* Gd2Ge2O7 (space group P1), Sn incorporated on the Ge sublattice (site 4 of 4), 1 in every 8 substituted: PBEsol length of lattice vector a 6.740 Å, b 6.834 Å, c 6.886 Å, ⟨d⟩ from the doped site to its 4 NNs 1.961 Å, change in cell volume per atom 1.291 %
* CoNi3 (space group C2/m): PBEsol length of lattice vector a 4.232 Å, b 2.445 Å, c 8.135 Å, crystal density 9.415 g/cc, average nearest-neighbor distance 2.440 Å, average bond length from Ni to its 12 closest atoms 2.449 Å
* AlGa5NP5 (space group Pm), In incorporated on the Ga sublattice (site 4 of 5), 1 in every 10 substituted: r2SCAN length of lattice vector a 5.283 Å, b 3.779 Å, c 11.42 Å, ⟨d⟩ from the doped site to its 4 NNs 2.501 Å, change in cell volume per atom 2.066 %
* Al2B3N5 (space group Imm2), Ga incorporated on the B sublattice (site 2 of 2), 1 in every 15 substituted: r2SCAN length of lattice vector a 2.788 Å, b 13.90 Å, c 4.013 Å, ⟨d⟩ from the doped site to its 4 NNs 1.887 Å, change in cell volume per atom 2.817 %
* Ca4AuAg2 (space group R-3m): r2SCAN length of lattice vector a 5.164 Å, c 25.33 Å
* GaIn2Mg6 (space group P-62m), Zn incorporated on the In sublattice, 1 in every 6 substituted: r2SCAN length of lattice vector a 7.970 Å, c 3.490 Å, ⟨d⟩ from the doped site to its 11 NNs 3.024 Å, change in cell volume per atom -1.566 %
* Pd3Cu3In2 (space group Pmmm), Sn substituting for In, 1 in 8: r2SCAN length of lattice vector a 3.957 Å, b 3.967 Å, c 7.612 Å, ⟨d⟩ from the doped site to its 12 NNs 2.763 Å, change in cell volume per atom 0.106 %
* Al4GaNAs4 (space group Cm): r2SCAN length of lattice vector a 12.71 Å, b 3.826 Å, c 9.399 Å
* TiZrS2Se2, freestanding sheet: PBEsol length of lattice vector a 3.546 Å, average nearest-neighbor distance 2.482 Å, thickness d from the bottommost to the topmost atom 3.058 Å, average bond length from Ti to its 6 closest atoms 2.493 Å, average bond length from Zr to its 6 closest atoms 2.593 Å
* Pt2SnTaSe8 (space group Pm): r2SCAN+D3(BJ) length of lattice vector a 5.872 Å, b 3.686 Å, c 12.94 Å
* SrAgIn2 (space group Cmcm): r2SCAN length of lattice vector a 4.816 Å, b 11.27 Å, c 7.661 Å
* In2Pt4YCa (space group P-6m2): r2SCAN length of lattice vector a 4.553 Å, c 9.038 Å
* Al2PAs (space group P4/mmm): PBEsol length of lattice vector a 3.639 Å, c 5.147 Å, crystal density 3.896 g/cc, average nearest-neighbor distance 2.573 Å, average bond length from Al to its 6 closest atoms 2.573 Å
* Nb2AsP (space group Cm), Hf incorporated on the Nb sublattice (site 3 of 6), 5.56% Hf substitution: r2SCAN length of lattice vector a 12.14 Å, b 3.401 Å, c 10.20 Å, ⟨d⟩ from the doped site to its 6 NNs 2.628 Å, change in cell volume per atom 0.634 %
* AuBaGe (space group P6_3/mmc), Rb incorporated on the Ba sublattice, 12.5% Rb substitution: r2SCAN length of lattice vector a 4.441 Å, c 9.965 Å, ⟨d⟩ from the doped site to its 12 NNs 3.637 Å, change in cell volume per atom 0.665 %
* Ga2Zn3Si3N8 (space group Cmm2): r2SCAN length of lattice vector a 6.189 Å, b 6.210 Å, c 8.925 Å